{"compound": "In₂Pt₅Rh", "space_group": "Pbam", "method": "r²SCAN", "DOS near E_F (about ±0.4 eV) [states/eV per atom]": 0.743}
{"compound": "YSc3Pt4Ag4", "space_group": "Cm", "method": "r²SCAN", "DOS near E_F (about ±0.4 eV) [states/eV per atom]": 0.476, "alloy formation enthalpy from the Cmcm parent compounds YPtAg and ScPtAg [meV atom⁻¹]": 11.44}
{"compound": "PtTe", "space_group": "R-3m", "system": "Zr(Pt), on 1 of 14 sublattice sites", "method": "TM", "DOS near E_F (about ±0.4 eV) [states/eV per atom]": 0.480}
{"compound": "CuZrGe", "space_group": "I4/mmm", "method": "r²SCAN", "DOS near E_F (about ±0.4 eV) [states/eV per atom]": 0.314}
{"compound": "ordered Hf₀.₂₅Zr₀.₇₅N", "space_group": "P-6m2", "system": "V(N)⁰ (next to 6 Zr), 32 atoms per supercell", "method": "HSE06", "DOS near E_F (about ±0.4 eV) [states/eV per atom]": 0.247}
{"compound": "NiRhTi₂Sb₂", "space_group": "R3m", "system": "V(Ni)⁰, 24 atoms per supercell", "method": "HSE03", "DOS near E_F (about ±0.4 eV) [states/eV per atom]": 0.267}
{"compound": "In₄Cu₅Ni₃", "space_group": "P-3m1", "method": "r²SCAN", "DOS near E_F (about ±0.4 eV) [states/eV per atom]": 0.406}
{"compound": "AlCu₂Ti₃", "space_group": "P4/mmm", "system": "Ti(Al)⁰, 24 atoms per supercell", "method": "r²SCAN", "DOS near E_F (about ±0.4 eV) [states/eV per atom]": 1.079}
{"compound": "Pd₂Mg₄Ca", "space_group": "P4₂/mnm", "system": "Al(Mg), on 1 of 16 sublattice sites", "method": "r²SCAN", "DOS near E_F (about ±0.4 eV) [states/eV per atom]": 0.396}
{"compound": "CuMoO4-III", "space_group": "P-1", "method": "PBEsol", "remark": "not the ground state; doubtful: two programs disagree under PBEsol", "DOS near E_F (about ±0.4 eV) [states/eV per atom]": 0.228}
{"compound": "PtY₄Se₂S", "space_group": "P2/m", "system": "V(S)⁰, 32 atoms per supercell", "method": "vdW-DF2", "DOS near E_F (about ±0.4 eV) [states/eV per atom]": 0.648}
{"compound": "Cr₃Zr₂Si", "space_group": "P6₃/mmc", "system": "Ti(Cr), on 1 of 18 sublattice sites", "method": "HSE06", "DOS near E_F (about ±0.4 eV) [states/eV per atom]": 0.713}
{"compound": "CoRhSr₂Si₂", "space_group": "P-4m2", "system": "Co(Si)⁰, 24 atoms per supercell", "method": "r²SCAN+rVV10", "DOS near E_F (about ±0.4 eV) [states/eV per atom]": 0.583, "spin polarization near the Fermi level [%]": -11.82, "maximum spin magnetic moment on a single atom [μB]": 2.076}
{"compound": "SnV₇", "space_group": "I4/mmm", "system": "Cr(V) (8-fold site), on 1 of 28 sublattice sites", "method": "HSE06", "DOS near E_F (about ±0.4 eV) [states/eV per atom]": 0.739}
{"compound": "V3B2", "space_group": "P4/mbm", "system": "Cu substituting for V (6-fold site), 16.7% Cu", "method": "LDA", "DOS near E_F (about ±0.4 eV) [states/eV per atom]": 0.646}
{"compound": "TaCu2", "space_group": "P6/mmm", "system": "Hf substituting for Ta, 1 in 12", "method": "r²SCAN", "DOS near E_F (about ±0.4 eV) [states/eV per atom]": 0.297}
{"compound": "Zn₄Mg₆Ba", "space_group": "P-6m2", "system": "Sn(Zn) (8-fold site), on 1 of 12 sublattice sites", "method": "r²SCAN", "DOS near E_F (about ±0.4 eV) [states/eV per atom]": 0.357}
{"compound": "WNb₂TaSe₈", "space_group": "Pmm2", "system": "W(Ta)⁰, 48 atoms per supercell", "method": "rev-vdW-DF2", "DOS near E_F (about ±0.4 eV) [states/eV per atom]": 0.556}
{"compound": "BaCaMgAu2", "space_group": "I-4m2", "system": "Ag substituting for Mg, 1 in 5", "method": "r²SCAN", "DOS near E_F (about ±0.4 eV) [states/eV per atom]": 0.572}
{"compound": "Ir₃Te₈", "space_group": "R-3", "method": "r²SCAN", "DOS near E_F (about ±0.4 eV) [states/eV per atom]": 0.318}
{"compound": "La2Cr2C3", "space_group": "C2/m", "system": "Cu substituting for Cr, 1 in 8", "method": "vdW-DF-cx", "DOS near E_F (about ±0.4 eV) [states/eV per atom]": 0.686}
{"compound": "Sn₂In₃RhSr₃", "space_group": "P31m", "method": "r²SCAN", "remark": "doubtful: the average over energy may be far from the value at the Fermi level itself, and can even change the other way", "DOS near E_F (about ±0.4 eV) [states/eV per atom]": 0.501}
{"compound": "BaAgIn6", "space_group": "P4/mmm", "system": "Pd substituting for Ag, 1 in 4", "method": "r²SCAN+D3(BJ)-ATM", "DOS near E_F (about ±0.4 eV) [states/eV per atom]": 0.321}
{"compound": "Mo₂WZrS₈", "space_group": "P3m1", "system": "La(Zr), on 1 of 4 sublattice sites", "method": "r²SCAN+rVV10", "DOS near E_F (about ±0.4 eV) [states/eV per atom]": 0.111}
{"compound": "ordered Ta₁.₂₅Nb₀.₇₅C", "space_group": "Cm", "method": "HSE06", "DOS near E_F (about ±0.4 eV) [states/eV per atom]": 0.220}
{"compound": "ordered Ba₂.₅Sr₀.₅Mg₂", "space_group": "P4/mmm", "system": "Sn(Mg) (site 1 of 2), on 1 of 16 sublattice sites", "method": "HSE06", "DOS near E_F (about ±0.4 eV) [states/eV per atom]": 0.860}
{"compound": "TaMoS2Se2", "space_group": "P3m1", "system": "neutral Mo-on-Se antisite (site 1 of 4), 36-atom cell", "method": "r²SCAN+rVV10", "DOS near E_F (about ±0.4 eV) [states/eV per atom]": 0.451}
{"compound": "hcp silver", "system": "Fe(Ag), on 1 of 36 sublattice sites", "method": "PBEsol", "DOS near E_F (about ±0.4 eV) [states/eV per atom]": 0.381, "spin polarization near the Fermi level [%]": -24.11, "maximum spin magnetic moment on a single atom [μB]": 3.164}
{"compound": "Co3Si", "space_group": "Fm-3m", "system": "Ge substituting for Si, 1 in 8", "method": "HSE06", "remark": "doubtful: the cell isn't fully relaxed", "DOS near E_F (about ±0.4 eV) [states/eV per atom]": 0.332, "spin polarization near the Fermi level [%]": -26.14, "total magnetization of the cell [μB]": 36.61, "maximum spin magnetic moment on a single atom [μB]": 2.290}
{"compound": "Au₂Rh₇La₃", "space_group": "C2/m", "method": "r²SCAN", "DOS near E_F (about ±0.4 eV) [states/eV per atom]": 0.730}
{"compound": "SnNi₂Y₅", "space_group": "Fmmm", "method": "HSE06", "DOS near E_F (about ±0.4 eV) [states/eV per atom]": 0.803}
{"compound": "Zr3Nb3C2N4", "space_group": "P4mm", "system": "Pb substituting for Nb (site 1 of 3), 1 in 12", "method": "r²SCAN+rVV10", "DOS near E_F (about ±0.4 eV) [states/eV per atom]": 0.327}